diniobium carbide (P-3m1), conduction electrons
functional: HSE06+SOC
thermopower at 900 K for a doping level of 1e+18 cm⁻³: -59 μV/K
thermopower at 900 K for a doping level of 1e+19 cm⁻³: -59 μV/K
thermopower at 900 K for a doping level of 1e+20 cm⁻³: -59 μV/K
thermopower at 900 K for a doping level of 1e+21 cm⁻³: -57 μV/K

tetragonal potassium azide (I4/mcm), conduction electrons
functional: HSE06+SOC
thermopower at 900 K for a doping level of 1e+18 cm⁻³: -697 μV/K
thermopower at 900 K for a doping level of 1e+19 cm⁻³: -499 μV/K
thermopower at 900 K for a doping level of 1e+20 cm⁻³: -307 μV/K
thermopower at 900 K for a doping level of 1e+21 cm⁻³: -153 μV/K

Ag2CdSnSeS3 (Cm), holes
functional: r2SCAN+SOC
remark: The undoped crystal's own electrons and holes change the coefficient by 10 μV/K or more up to 10¹⁸ per cm³ at 600 K and up to 10¹⁹ at 900 K, and the second set's often at heavier doping and lower temperature too. Those values, of which some even have their sign reversed, hang on the gap, and on giving electrons and holes the same relaxation time. r2SCAN usually makes a gap too narrow. HSE06 gives these bands a gap of 1.14 eV
thermopower at 900 K for a doping level of 1e+18 cm⁻³: -149 μV/K
thermopower at 900 K for a doping level of 1e+19 cm⁻³: 366 μV/K
thermopower at 900 K for a doping level of 1e+20 cm⁻³: 349 μV/K
thermopower at 900 K for a doping level of 1e+21 cm⁻³: 175 μV/K

Na2BeB2O5 (C2/c), conduction electrons
functional: HSE06+SOC
thermopower at 900 K for a doping level of 1e+18 cm⁻³: -563 μV/K
thermopower at 900 K for a doping level of 1e+19 cm⁻³: -366 μV/K
thermopower at 900 K for a doping level of 1e+20 cm⁻³: -179 μV/K

W3MoSe6S2 (P3m1), hole carriers
functional: r2SCAN+SOC
remark: The undoped crystal's own electrons and holes change the coefficient by 10 μV/K or more up to 10¹⁸ per cm³ at 600 K and up to 10¹⁹ at 900 K, and the second set's often at heavier doping and lower temperature too. Those values, of which some even have their sign reversed, hang on the gap, and on giving electrons and holes the same relaxation time. r2SCAN usually makes a gap too narrow. HSE06 gives these bands a gap of 0.78 eV
thermopower at 900 K for a doping level of 1e+18 cm⁻³: -29 μV/K
thermopower at 900 K for a doping level of 1e+19 cm⁻³: 319 μV/K
thermopower at 900 K for a doping level of 1e+20 cm⁻³: 252 μV/K
thermopower at 900 K for a doping level of 1e+21 cm⁻³: 97 μV/K

CdI2-type hafnium diselenide, hole carriers
functional: r2SCAN+SOC
remark: The undoped crystal's own electrons and holes change the coefficient by 10 μV/K or more up to 10¹⁸ per cm³ at 600 K and up to 10¹⁹ at 900 K, and the second set's often at heavier doping and lower temperature too. Those values hang on the gap, and on giving electrons and holes the same relaxation time. r2SCAN usually makes a gap too narrow. HSE06 gives these bands a gap of 0.96 eV
thermopower at 900 K for a doping level of 1e+18 cm⁻³: 39 μV/K
thermopower at 900 K for a doping level of 1e+19 cm⁻³: 332 μV/K
thermopower at 900 K for a doping level of 1e+20 cm⁻³: 247 μV/K
thermopower at 900 K for a doping level of 1e+21 cm⁻³: 93 μV/K

Au2AsP2 (C2/m), hole carriers
functional: r2SCAN+SOC
remark: The undoped crystal's own electrons and holes change the coefficient by 10 μV/K or more up to 10²⁰ per cm³ at 300 K, up to 10²⁰ at 600 K and up to 10²⁰ at 900 K, and the second set's often at heavier doping and lower temperature too. Those values, of which some even have their sign reversed, hang on the overlap, and on giving electrons and holes the same relaxation time. r2SCAN can close a real gap. HSE06 gives these bands no gap
thermopower at 900 K for a doping level of 1e+18 cm⁻³: -3 μV/K
thermopower at 900 K for a doping level of 1e+19 cm⁻³: 4 μV/K
thermopower at 900 K for a doping level of 1e+20 cm⁻³: 63 μV/K
thermopower at 900 K for a doping level of 1e+21 cm⁻³: 68 μV/K

La2(CN2)NCl (Cmmm), conduction electrons
functional: r2SCAN+SOC
thermopower at 900 K for a doping level of 1e+18 cm⁻³: -681 μV/K
thermopower at 900 K for a doping level of 1e+19 cm⁻³: -483 μV/K
thermopower at 900 K for a doping level of 1e+20 cm⁻³: -290 μV/K
thermopower at 900 K for a doping level of 1e+21 cm⁻³: -114 μV/K